Calculated properties

PBEsol gives a sheet of CdSn3O4 (-1% uniaxial strain in its plane, at right angles to a shortest lattice vector) (remark: doubtful) a VBM depth below vacuum of 4.50 eV. HSE06 predicts that a sheet of AlN (-0.8% biaxial strain in its plane) has a VBM depth below vacuum of 6.14 eV. PW91 gives a sheet of HfS3 (+2.4% biaxial strain in its plane) a VBM depth below vacuum of 6.05 eV. PBE predicts that a sheet of CrFeBr6 has a VBM depth below vacuum of 6.51 eV. HSE06@PBE gives a sheet of SnBiSbTe4 (+1% uniaxial strain in its plane, at right angles to a shortest lattice vector) a VBM depth below vacuum of 5.19 eV. PBE+D2 gives a sheet of InS (-1.6% uniaxial strain in its plane, at right angles to a shortest lattice vector) a VBM depth below vacuum of 6.39 eV. PBE gives a sheet of GeYSbSe4 (on the lattice of GeBiSbSe4) a VBM depth below vacuum of 5.84 eV. PBE predicts that a sheet of SnSe2 has a VBM depth below vacuum of 6.24 eV. WC gives a sheet of In2GaSe3 (+1% uniaxial strain along a shortest lattice vector, other dimensions held) a VBM depth below vacuum of 5.63 eV. HSE06@PBE predicts that a sheet of WMoTe4 (+0.5% biaxial strain in its plane) has a VBM depth below vacuum of 4.88 eV. rSCAN gives a sheet of Tl2ClI (+6% biaxial strain in its plane) (remark: doubtful) a VBM depth below vacuum of 5.74 eV. HSE06 gives a sheet of BiSbTe3 (remark: doubtful) a VBM depth below vacuum of 5.35 eV. r2SCAN predicts that a sheet of Ga2SeS (remark: doubtful) has a VBM depth below vacuum of 6.41 eV. PBEsol predicts that a sheet of PtSe2 (-0.5% uniaxial strain in its plane, at right angles to a shortest lattice vector) has a VBM depth below vacuum of 5.68 eV. HSE06@PBE gives a sheet of BiSbS3 (+6% biaxial strain in its plane) (remark: doubtful) a VBM depth below vacuum of 6.67 eV. PBEsol gives a sheet of In2S3 a VBM depth below vacuum of 5.90 eV.